{"compound": "Al2O3(0001) (α phase, bare surface)", "system": "top Al atom (originally bonded to 3 O) carrying 1 OiPr (the surface has 1 H on its O atoms), 1.37 nm² supercell", "method": "r2SCAN+rVV10", "Bader charge q of the aluminum atom [e]": 2.58, "overall QTAIM (Bader) charge of the ligands [e]": -0.86, "outward shift of the Al atom [Å]": 0.56, "shortest Al–surface bond length [Å]": 1.73, "residual coordination number of the Al atom to the surface": 3}
{"compound": "α-AlF3(01-12) carrying one AlF3 adspecies", "system": "added Al atom (originally bonded to 5 F) carrying 1 Br (the surface has 1 F fewer), 1.92 nm² supercell", "method": "r2SCAN+rVV10", "Bader charge q of the aluminum atom [e]": 2.58, "outward shift of the Al atom [Å]": 0.04, "shortest Al–surface bond length [Å]": 1.83, "residual coordination number of the Al atom to the surface": 4}